First-principles data

lithium hydride (P6₃/mmc) (temperature: 600, bands: hse06, carriers: holes, doping: 20) was studied in AMSET (r²SCAN's bands fitted to HSE06's, with spin-orbit coupling), where its μ_h (AMSET, 600 K) equals 13 cm2/V·s, its second-best-axis μ_p at 600 K computed with AMSET equals 8 cm2/V·s, its intrinsic hole–polar-phonon scattering rate at 600 K equals 90.5 per ps, its mobility with 10²⁰ holes per cm³ at 600 K by AMSET equals 13 cm²/(V s), its conductivity with 10²⁰ holes per cm³ at 600 K by AMSET equals 210 S/cm and its Seebeck coefficient with 10²⁰ holes per cm³ at 600 K by AMSET equals 303 μV/K.